Simulation summary

Within PBEsol, cubic Cs₂LiSb [F4̄3m] is found to have a hole mass (harmonic mean over directions) of 0.710 m_e. hexagonal RbCdP [P6̄m2] was studied in PBEsol+D3(BJ), where its hole mass (harmonic mean over directions) equals 0.196 m_e. Within r2SCAN, orthorhombic Sr₂SnTe₃Se [Ama2] (remark: doubtful) is found to have a hole mass (harmonic mean over directions) of 1.033 m_e. Within r2SCAN, orthorhombic Cs₂Rb₂AuIBr₂ [Cmmm] (remark: doubtful: two programs disagree under PBEsol) is found to have a hole mass (harmonic mean over directions) of 1.802 m_e. Within PBEsol, Ba2SrCl6 [P-62m] is found to have a hole mass (harmonic mean over directions) of 1.136 m_e, a shear modulus (Hill average) of 17.86 GPa, a Young's modulus (Hill average) of 46.67 GPa, an elastic constant C11 of 65.38 GPa and an elastic constant C12 of 33.32 GPa. rhombohedral Ge₂Bi₂S₂Te₃ [R3m] was studied in rev-vdW-DF2, where its hole mass (harmonic mean over directions) equals 0.881 m_e. Within r2SCAN, Cu4Zn2Si2SeS7 [Pm] (remark: doubtful) is found to have a hole mass (harmonic mean over directions) of 0.756 m_e. Within r2SCAN, orthorhombic CdMg₃SeTe₃ [Amm2] is found to have a hole mass (harmonic mean over directions) of 0.426 m_e. Within PBEsol, rhombohedral ZnSnS₃ [R3̄] is found to have a hole mass (harmonic mean over directions) of 0.503 m_e, a shear modulus (Hill average) of 16.62 GPa, a Young's modulus (Hill average) of 43.01 GPa, an elastic constant C11 of 131.9 GPa and an elastic constant C12 of 50.03 GPa. hexagonal lithium zinc phosphide (LiZnP) [P6₃mc] was studied in PBEsol, where its hole mass (harmonic mean over directions) equals 0.242 m_e, its shear modulus (Hill average) equals 47.81 GPa, its Young's modulus (Hill average) equals 117.3 GPa, its elastic constant C11 equals 146.1 GPa and its elastic constant C12 equals 62.46 GPa. Within PBEsol, tetragonal AlSb₂O₄Br [P4/mmm] is found to have a hole mass (harmonic mean over directions) of 0.632 m_e and a median energy of the optical transitions of 5.473 eV. orthorhombic BaPb₂O₃ [Imma] was studied in r2SCAN, where its hole mass (harmonic mean over directions) equals 0.756 m_e. monoclinic Te₄O₄SeS₃ [Cm] was studied in HSE06+D3(BJ), where its hole mass (harmonic mean over directions) equals 0.540 m_e, its highest zone-centre vibration of the computed cell equals 653.1 cm⁻¹ and its energy of mixing from TeOSe and TeOS in the P21/m structure equals 1.492 meV/atom. Within r2SCAN+D3(BJ), rhombohedral In₂Ga₂SSe₃ [R3m] is found to have a hole mass (harmonic mean over directions) of 0.291 m_e. tetragonal Al₃P₂As [I4̄m2] was studied in WC, where its hole mass (harmonic mean over directions) equals 0.304 m_e. Within r2SCAN, Rb2InGaH4 [Amm2] (remark: doubtful) is found to have a hole mass (harmonic mean over directions) of 0.268 m_e. Within MN12-L, rhombohedral BaMgS₂O₈ [R3̄] is found to have a hole mass (harmonic mean over directions) of 2.876 m_e. CsYIn2Br6 [R3] was studied in MS1, where its hole mass (harmonic mean over directions) equals 1.021 m_e. Within r2SCAN, orthorhombic Cu₂MgTiS₂Se₂ [Fmm2] (remark: doubtful) is found to have a hole mass (harmonic mean over directions) of 0.963 m_e. Within r2SCAN, rhombohedral Sc₂In₂AlN₅ [R3̄m] is found to have a hole mass (harmonic mean over directions) of 0.653 m_e. Within rVV10, trigonal SnGe₂SeTe₂ [P3m1] is found to have a hole mass (harmonic mean over directions) of 0.243 m_e, a shear modulus (Hill average) of 20.43 GPa, a Young's modulus (Hill average) of 51.00 GPa, an elastic constant C11 of 78.62 GPa and an elastic constant C12 of 20.93 GPa. Within WC, Zn5S2Te3 [I-4m2] is found to have a hole mass (harmonic mean over directions) of 0.253 m_e. Within vdW-DF2, Sn4Se3S5 [Cm] is found to have a hole mass (harmonic mean over directions) of 0.693 m_e. Within r2SCAN+D3(BJ), orthorhombic Na₃Li₃H₄At₂ [C222] is found to have a hole mass (harmonic mean over directions) of 0.726 m_e and an energy of mixing from Na3H2At and Li3H2At in the I4/mmm structure of -2.133 meV/atom. Within r2SCAN, tetragonal K₃Au₂I [P4/mmm] is found to have a hole mass (harmonic mean over directions) of 0.286 m_e. Within PBEsol+U, tetragonal Mg₂ZnHgS₄ [P4̄2m] is found to have a hole mass (harmonic mean over directions) of 0.462 m_e. Within rSCAN, tetragonal K₄GaBr₅ [I4] is found to have a hole mass (harmonic mean over directions) of 1.236 m_e. cubic CsRbNaIrCl₆ [F4̄3m] was studied in PBEsol, where its hole mass (harmonic mean over directions) equals 2.351 m_e, its shear modulus (Hill average) equals 12.51 GPa, its Young's modulus (Hill average) equals 32.00 GPa, its highest zone-centre vibration of the computed cell equals 340.7 cm⁻¹, its Poisson's ratio (Hill average) equals 0.279 and its longitudinal speed of sound in a polycrystal equals 3.151 km/s. FrKF2 [R-3m] was studied in TASK (remark: doubtful), where its hole mass (harmonic mean over directions) equals 4.106 m_e. tetragonal Zn₅OSe₄ [I4̄m2] was studied in r2SCAN+D3(BJ), where its hole mass (harmonic mean over directions) equals 0.319 m_e. Within r2SCAN+rVV10, tetragonal Ba₂Ca₄HfO₈ [I4/mmm] is found to have a hole mass (harmonic mean over directions) of 0.781 m_e. orthorhombic Cs₂PdSe₂ [Immm] was studied in WC, where its hole mass (harmonic mean over directions) equals 1.025 m_e.